Simulation summary

HfGeO4 (I41md) | DFT-PBE | hole effective mass mh* harmonically averaged over directions 1.793 m0
rhombohedral Al1 O3 Y1 (R-3) | DFT-PBE | hole effective mass mh* harmonically averaged over directions 1.637 m0
tetragonal I2 Li4 Se2 Sr1 (P4/mmm), uniaxial strain ∥ [110]: +2%, transverse dimensions constant | RPBE | hole effective mass mh* harmonically averaged over directions 0.804 m0 | strain energy Es 1.522 meV/atom | uniaxial stress σ (positive in tension) 0.779 GPa
tetragonal Ba2 O6 Sn1 Ti1 (P4/mmm), uniaxial [001] strain of -1.2% | DFT-PBE (remark: doubtful) | hole effective mass mh* harmonically averaged over directions 1.150 m0
rhombohedral O8 Si3 Ti1 (R3m), uniaxial [1-100] strain of -3% | DFT-PBEsol | hole effective mass mh* harmonically averaged over directions 1.429 m0 | strain energy Es 5.876 meV/atom | uniaxial stress σ (positive in tension) -3.163 GPa
tetragonal Au1 Br6 Cs2 In1 (I4/mmm) | DFT-PBE | hole effective mass mh* harmonically averaged over directions 0.686 m0
LuInTa2O8 (P2), -1.5% biaxial strain in the (001) plane | DFT-r2SCAN | hole effective mass mh* harmonically averaged over directions 1.500 m0 | strain energy Es 5.086 meV/atom | average in-plane stress (tensile positive) -4.526 GPa
tetragonal Ga1 N4 Nb1 Sr2 (P4mm) | DFT-PBEsol (remark: doubtful) | hole effective mass mh* harmonically averaged over directions 0.713 m0